First-principles data

crystal; system; method; remark; result
Cu2O(100) with a bridging OH density of 5.6 nm⁻², as a model of the native oxide on Cu; reaction pyridine → C5H4N* + H* (by C-H scission), supercell area of 1.43 nm²; r²SCAN+rVV10; not checked against measurements; reaction energy with the products still adsorbed and the surface annealed, referenced to the separated reactants -0.40 eV
otherwise clean Si(001)-2×1, strained by +1.5% in its plane; "reaction SiH2Cl* → SiH2* + Cl* (decomposition of an adsorbed fragment; the group's Cl moves to a surface Si atom that is three or more bonds from its site, and its Si atom bonds to a surface Si atom that is two bonds from its site) at the two atoms of one dimer (Si-SiH2Cl and Si-Cl), 2.44 nm² cell"; RPBE//r²SCAN+rVV10; "not checked against measurements; a bare dimer is flat rather than buckled in some state; on this stretched face a flat dimer may be lower; the path was followed in a higher electronic state"; reaction energy (ΔE_rxn) -0.28 eV
surface reaction Mo(cyclo[CCHCHCHCHCH])(C6H6)_ads → Mo(C6H6)_ads + cyclo[CCHCHCHCHCH]_ads on Mo(111); -; rev-vdW-DF2; this method puts whole depositions too far uphill; ΔE of reaction with adsorbates at infinite separation -0.22 eV
the reaction Rh(CH2CHCH2)* → Rh* + CH2CHCH2* on Rh(111) precovered with 11.9 O per nm²; 1.01 nm² cell; r²SCAN+rVV10//rev-vdW-DF2; "this method puts whole depositions too far uphill; the layer rearranges into a higher form than its reference, and a lower one may exist; the slab's lower magnetic state isn't used"; ΔE of reaction with adsorbates at infinite separation 0.70 eV